Calculated properties

We ran RPBE on tetragonal magnesium fluoride (MgF2) (P42/mnm, tetragonal) (rutile-type structure, shear on (010) along [001], other stresses relaxed) (remark: not checked against measurements) and found that its engineering shear strain at peak shear stress is 33.3 %.
When tetragonal ruthenium dioxide (RuO2) (P42/mnm, tetragonal) (rutile-type structure, shear on (110) along [001], other stresses relaxed) is calculated with DFT-PBEsol (remark: not checked against measurements; in r2SCAN an instability sets in before the peak; the crystal gives way abruptly), the engineering shear strain at peak shear stress is 28 %.
We ran DFT-PBEsol on cubic strontium fluoride (SrF2) (Fm-3m, cubic) (C1 fluorite lattice, fully relaxed shear along [11-2] on the (111) plane) (remark: not checked against measurements; in r2SCAN an instability sets in before the peak) and found that its engineering shear strain at peak shear stress is 28 %.
We ran DFT (r2SCAN) on CuI (F-43m) (in shear on (111) along [-1-12], other stresses relaxed) (remark: not checked against measurements) and found that its engineering shear strain at peak shear stress is 29.8 %.